Ho9Fe5Si8 (space group Immm); DFT (PBE); mean atomic volume: 18.6 Å3/atom